Calculated properties

According to DFT-PBEsol, BaPdAs (P-6m2) (r2SCAN structure) (remark: without dispersion, so weakly bound layers or chains may lie too far apart) has a ρλ along the a axis at constant λ of 12.6 ×10⁻¹⁶ Ω m², a c-axis ρ₀λ figure of merit in the constant-mean-free-path approximation of 86.7 ×10⁻¹⁶ Ω m² and a constant-mean-free-path ρλ (harmonic mean over the three principal axes) of 17.6 ×10⁻¹⁶ Ω m². According to ωB97M-V//ωB97X-D3(BJ), the gas-phase dissociative ionization e⁻ + Se(NEtMe)(OH) → Se(OH)⁺ + NEtMe + 2 e⁻ (remark: not checked against measurements) has a thermodynamic energy threshold E_thr at 0 K of 11.32 eV. At the PBEsol + Boltzmann transport with a constant relaxation time level, Pt3Ga (P4/mbm) (r2SCAN structure) (remark: the same calculation in r2SCAN missed its lab check on Hall coefficients for a constant mean free path; the mean Hall coefficient's sign depends on the scattering that is assumed) shows an initial slope dρ_H/dB of the ordinary Hall resistivity for B ∥ a at 295 K (negative if electron-like) of 0.309 ×10⁻¹⁰ m³/C, a low-field ordinary Hall coefficient RH at 295 K for B ∥ c of 2.50 ×10⁻¹⁰ m³/C and an ordinary RH at 295 K (low-field limit, directional average, negative if electron-like) of 1.04 ×10⁻¹⁰ m³/C. According to r²SCAN+rVV10, PH3 adsorbed on GaN(0001), with NH2 on three in four of the top Ga atoms and NH3 on the rest (coverage 0.95 per nm², intact) (remark: the slab has an unscreened polarization field) has a deformation energy of the surface of 0.00 eV, an E_def(adsorbate) of 0.00 eV, an adsorbate-surface interaction energy E_int at the adsorbed geometry of -0.23 eV, a nonlocal dispersion contribution to the adsorption energy of -0.12 eV, a change in zero-point energy upon adsorption of 0.04 eV and a top harmonic vibrational wavenumber of the adsorbate of 2409 cm^-1. At the r²SCAN+rVV10 level, the etch step *IrF4 + *F → IrF5(g) (the Ir is an adatom, and takes F from the terrace) on Ir(111) with 1.0 F per nm² on its terrace (1.02 nm² cell) (remark: not checked against measurements; a higher saddle may lie on the way; other bonds change too; the open-shell product is less sure) shows an effective barrier including desorption, defined as the largest rise from any state to a later state of 4.20 eV. At the PBE0-D3(BJ) on r²SCAN+rVV10 geometries level, the reaction Si-O + H2O → Si-OH + H-O of one molecule with one Si-O bond in amorphous Si2N2O (at one 1.63 Å bond picked for a low transition state, with the attacked Si bonded to 3 O and 1 N, and the leaving O to 2 Si at an angle of 122° to the bond) (remark: a learned potential made the glass; the attacked bond doesn't fully break) shows a computed zone-centre energy gap of the cell at the reaction's saddle point of 5.91 eV and a computed zone-center band gap of the reacted supercell of 5.88 eV. According to r²SCAN (VASP), Sb substituting for In at the (111) coherent twin boundary in InP (F-43m) (a rotation twin, charge 0, relative to its site in the bulk) (remark: not checked against measurements) has a site energy at 1.3 Å from the fault center toward the anion face (hexagonal stacking) of -0.029 eV, a segregation energy in a cubic-stacked layer 2.1 Å from the fault centre towards the cation face of -0.076 eV, a relative energy of the site in a cubic-stacked layer 4.7 Å from the fault centre towards the anion-terminated face of -0.002 eV and a segregation energy in a cubic-stacked layer 5.6 Å from the fault centre towards the cation face of 0.000 eV. According to r²SCAN on HSE06 geometries, a defect pair of oxygen-site nitrogen and oxygen-site nitrogen (N_O–N_O) in low quartz (SiO2) (charge +1, spin 1/2, about C1 symmetry, nucleus: O with 2 Si at 1.60 to 1.62 Å, 2.74 Å from the atom with the most spin) has a ¹⁷O nuclear quadrupole coupling e²Qq/h of -5.13 MHz and a Voronoi atomic spin population ρ of 0.024 electrons. According to PBE0-D3(BJ)/SMD//B3LYP-D4 with 12 explicit outer waters, the aqueous equilibrium [Zn(H2O)6]²⁺ + P2O7⁴⁻ ⇌ [Zn(P2O7)(H2O)4]²⁻ + 2 H2O (ligand, in any protonation state: pyrophosphate) (remark: the same calculation in ωB97M-V/SMD missed its lab check; the method's mean absolute error on like measurements is 2.2 log units) has a log K for binding at 25 °C of 13.2. At the DFT-r2SCAN level, interfacial Si in the Cu(111)/N-TaN(0001) coincidence interface (N-terminated TaN, WC structure type) (one solute atom per 0.66 nm², matched at 4:3 surface cells, rotated by 30°, TaN strained by -0.6% and -0.6%) (remark: not checked against measurements; an idealized interface, with no sites tried inside the TaN) shows an impurity segregation energy from substitutional solution in bulk copper, energetically most favourable site (negative if bound) of -0.50 eV. At the transition-state theory on HSE06-D3(BJ)//r²SCAN+rVV10 level, the reaction [C5H9O2]* + Hf(NMe2)4 → NMe2* + [C5H9O2]Hf(NMe2)3* (Hf(NMe2)4 = tetrakis(dimethylamido)hafnium) at a full inhibitor layer of pivalic acid (bound by tBuCOOH + OH* → C5H9O2* + H2O; 3.3 per nm²), less one molecule per cell, on a-HfO2 slab with 6.7 surface OH per nm² (1.19 nm² cell, gas at 10 Pa) (remark: not checked against measurements; from a constrained structure, not a true saddle; one patch of a glass that a learned potential made; with estimated vibrations) shows a log k (base 10, k in s⁻¹) for the surface reaction from the adsorbed state at 250 °C of -1.1. According to one-shot HSE06 on r²SCAN+rVV10 orbitals and geometries, a slab model of the monoclinic HfO2 (-111) surface (P21/c, free-standing, 6 cation layers) (bare, doped with 2 Nd for Hf and 1 O vacancy per 44 Å² cell, dopants in the middle layers) (remark: not checked against measurements) has a solution energy (taking up hexagonal Nd2O3 and giving off monoclinic HfO2) of 0.871 eV per Nd.